Crystal	Symmetry	System	Theory	Remark	Result
In6Mg5Sr	-	film, in (010) orientation,, ~7 Å thick ({110} of the parent tetragonal lattice), outermost In replaced by Ga	HSE	doubtful	density of states within about 0.2 eV of the Fermi level 0.409 states/eV per atom
monoclinic Mg5SeS3Te	Cm, monoclinic	-	HSE	-	computed band gap 2.7 eV
orthorhombic Ru5VTa2	Pbam, orthorhombic	(100) face, 5.3 Å thin film	HSE	doubtful: it includes the strain energy of another functional's geometry	surface energy 3.3 J/m²
Sr4Mg2BiP3	Cm	-	PET-OMat-S (machine-learned potential)	-	energy of formation -1.0 eV per atom